Calculated properties

| Compound | System | Functional | Remark | Reaction barrier referenced to the separately adsorbed reactants [eV] |
|---|---|---|---|---|
| reaction MoCp(CO)2(NO)* + O* → MoCp(CO)(NO)* + CO2* on Mo(110) | - | RPBE//rev-vdW-DF2 | only an estimate, as no saddle converged | 2.47 |
| reaction Ru(acac)2(CO)2* + O* → Ru(CH3C(O)CHC(CH2)O)(acac)(CO)2* + OH* on Ru(0001) | acac: acetylacetonate | RPBE//rev-vdW-DF2 | - | 1.00 |
| reaction Co(acac)2* + H* → Co(acac)* + Hacac* on Si-terminated CoSi2(111) | Hacac: acetylacetone (enol), acac: acetylacetonate | optB88-vdW//rev-vdW-DF2 | the same calculation in rev-vdW-DF2 missed its lab check; a lower path, on which other bonds change too, may exist; only an estimate, as no saddle converged | 0.95 |
| Rh(CH₂CHCH₂)₂* + H* -> Rh(CH₂CHCH₂)* + CH₃CHCH₂* on Rh (211) | - | RPBE//rev-vdW-DF2 | the saddle is only one stage's, and another may be higher; DFT didn't follow the whole path; an earlier saddle may be higher | 0.72 |
| the reaction IrCl(CO)3* + Si* → Ir(CO)3* + SiCl* on Ir(111) | - | rev-vdW-DF2 | this method missed its lab check | 0.37 |
| CH₃N(CH₂)NH₂* + O* -> CH₃N(CH)NH₂* + OH* on W (110) | - | RPBE//rev-vdW-DF2 | - | 1.36 |
| reaction of Ti(CH₃CH(CH₃)O)(NH)* with H* to form Ti(NH)* and CH₃CH(CH₃)OH* on N/Ti-terminated TiN(100) | - | r2SCAN+rVV10//rev-vdW-DF2 | the same calculation in rev-vdW-DF2 missed its lab check; the saddle is only one stage's, and another may be higher; DFT didn't follow the whole path | 2.39 |
| Ta(CH₃)₃Cl₂* + AlH₂* → Ta(CH₃)₃Cl* + AlH₂Cl* on Al₃Ta(110) (Al termination) | - | RPBE//rev-vdW-DF2 | an adsorbed state has a lower form, perhaps behind a barrier; the path may rise further; only an estimate, as no saddle converged | 0.38 |